DFT results

Crystal, Space group, System, Functional, Volume [Å3/atom]
MoGeO2, R-3m, uniaxial strain ε = -3% along [11-20], SevenNet-0 (machine-learned potential), 13.6